At the PBEsol+D3(BJ) level, Sn substituting for In in InAl3O6 (R3) (1 in 4) shows a calculated largest eigenvalue gap in the neighborhood of the Fermi level of 2.779 eV and a calculated occupied-unoccupied gap of 0.000 eV.

At the PBEsol level, orthorhombic PtPdSi$_2$ (Pmc2$_1$) shows a lowest zone-centre optic mode frequency (negative when imaginary) of 55.13 cm^-1.

At the HSE06@PBE level, a two-dimensional structure of monoclinic Bi$_3$SbTe$_6$ (Pm) (1 layer) shows a calculated bandgap energy of 1.30 eV.

At the PBEsol level, cubic Na$_3$SbSe$_4$ (I$\bar{4}$3m) shows a formation energy per atom of -0.70 eV/atom.

At the rVV10 level, Sc substituting for W in WMo3Se2Te6 (P3m1) (1 in 4) shows a unit-cell parameter a of 3.556 angstrom, a lattice constant c of 27.94 angstrom, a doped-site bond distance d$_{avg}$, averaged over the 6 nearest neighbours of 2.780 angstrom and a volume change per atom of 1.189 %.

According to PBEsol+D3, a two-dimensional structure of GaSe has an ionization potential (IP) of 5.77 eV.

According to vdW-DF-cx, the neutral point defect V$_{\mathrm{Br}}$ in α-TiNBr (24-atom cell) (remark: doubtful) has a total magnetic moment per cell of 0.083 μ_B and a largest single-site spin moment (m$_{max}$) of 0.011 μ_B.

Experimentally, TiO2 (P42/mnm) has a band gap of 3.0 eV (rutile, bulk). At the r2SCAN level, rutile TiO2 (P42/mnm) shows a calculated bandgap energy of 2.17 eV.